PdIn2 [I4/mcm], (100) surface plane, 6.5 Å film | DFT (r2SCAN) | surface energy: 0.85 J/m2